Simulation summary

According to PBEsol+D3, Hg2ClI (#107) (remark: doubtful: it includes the strain energy of another functional's geometry) has a heat of formation of -0.51 eV atom⁻¹.

At the PBEsol level, Ti2ZrSr3O9 (#123) shows a heat of formation of -3.29 eV atom⁻¹.